1. Cs3Au3Bi2 (R-3m): HSEsol formation energy -0.41 eV per atom
2. ZrNbO3N (P21): DFT-r2SCAN formation energy -2.81 eV per atom